Computed values

SnGe4Si in P3m1; DFT-PBEsol; lattice constant a 4.090 Å; lattice constant c 10.04 Å; density 4.991 g/cm³; mean distance to the nearest neighbour 2.466 Å; shortest distance between two atoms other than H 2.411 Å
InGaAlP3 in P3m1, Ga(P)^0 defect (next to 1 Al and 3 Ga), 24-atom supercell; revPBE; calculated widest gap near the Fermi level 0.476 eV; calculated gap between filled and empty levels 0.000 eV
RuNi2AgAl4 in P4/mmm, V(Ag)^0 defect, 32-atom supercell; DFT-PBEsol; density of states within about 0.4 eV of the Fermi level 0.444 states/eV per atom
Ga3Al2As5 in P1, V(As)^0 defect (site 3 of 5), 30-atom supercell; LAK; calculated gap between filled and empty levels 0.000 eV
Pt2Se3Te in P-3m1, Se(i)^0 defect, 36-site supercell, all Δμ = 0 relative to the elemental phases; rev-vdW-DF2 (remark: doubtful: it includes the strain energy of another functional's geometry); formation energy 3.29 eV
GaAl4PSb4 in R3m, (11-20) surface plane, 6.4 Å thick film; MACE-MPA-0+D3(BJ) (machine-learned potential); surface energy 0.68 J/m²
In3PAsSb in Cm; DFT-r2SCAN (remark: doubtful: the gap is so narrow that the bands may be crossed or inverted); calculated band gap 0.10 eV
SiGe2N4 in P21/m, (010) surface plane, 7.6 Å thick film; MS2; ionization potential 6.03 eV
PbSnSSe in R3m, (11-20) surface plane, 10.7 Å thick film; DFT-PBE; mean distance to the nearest neighbour 2.697 Å; distance between the film's outermost nuclei 8.415 Å; shortest distance between two atoms 2.618 Å
aluminum nitride in Fm-3m; DFT-PBEsol; lattice constant a 4.055 Å; density 4.083 g/cm³; mean distance to the nearest neighbour 2.027 Å; mean distance from Al to its 6 nearest neighbours 2.027 Å [measured: a = 4.04 Å (rocksalt); AlN (wurtzite, P63mc): density 3.2 g/cm³ (technical-grade ceramic, approximate guide value)]
europium(II) fluoride in Fm-3m, S(F) defect, 1-in-16 replacement; DFT-PBEsol; density of states within about 0.4 eV of the Fermi level 0.385 states/eV per atom; spin polarisation near the Fermi level 98.77 %; net spin moment of the cell 55 μB; largest spin moment on one atom 6.596 μB
BiSbTe3 in C2/m, freestanding sheet, number of layers: 1; PBE+D3 (remark: doubtful: it includes the strain energy of another functional's geometry); formation energy -0.11 eV per atom
Rh2O3(II)-type indium oxide; rSCAN (remark: doubtful: it includes the strain energy of another functional's geometry); formation energy -1.85 eV per atom [measured: In2O3 (Ia-3): formation enthalpy -930.9 kJ/mol (298 K)]
titanium nitride, N(i)^0 defect, 32-atom supercell; DFT-PBEsol; largest shift of a host atom 0.643 Å
Ti8C5 in R-3m, V(C)^0 defect (site 1 of 3), in the carbon-rich limit, using a cell of 26 atoms; DFT-PBE (remark: doubtful: it includes the strain energy of another functional's geometry); formation energy 2.80 eV
Bi2Sb2S3Se3 in Cm, As substituting for Se (site 1 of 3), 1 in 9; vdW-DF-cx; calculated widest gap near the Fermi level 0.408 eV; calculated gap between filled and empty levels 0.000 eV
SnSTe in P3m1; vdW-DF-cx; density of states within about 0.2 eV of the Fermi level 0.343 states/eV per atom
SrCa3Hg2Sn2 in P-4m2; BLYP; volume 31.0 Å³ per atom
In2Al3P2As3 in R3m, (11-20) surface plane, 8.1 Å thick film; PET-OMat-S (machine-learned potential); surface energy 0.59 J/m²
NaLiC2 in Imm2, (100) surface plane, 8.1 Å thick film; r2SCAN+D3(BJ); ionization potential 4.85 eV
Zn4Sn2SiGeO12 in R3; DFT-r2SCAN (remark: doubtful: it includes the strain energy of another functional's geometry); energy of mixing from Zn2SnGeO6 and Zn2SnSiO6 in the R3 structure 2.909 meV/atom
YSc2AlN4 in P2/m; DFT-PBEsol; lattice constant a 5.506 Å; lattice constant b 3.180 Å; lattice constant c 5.543 Å
mercuric sulfate in Pmn21, freestanding sheet, number of layers: 2; PBE+D3(BJ); mean distance to the nearest neighbour 1.607 Å; height between the outermost atoms 8.393 Å; mean spacing of the layers 4.906 Å
GeSi3C3Sn in P3m1, (11-20) surface plane, 8.4 Å thick film; optB88-vdW; work function 4.69 eV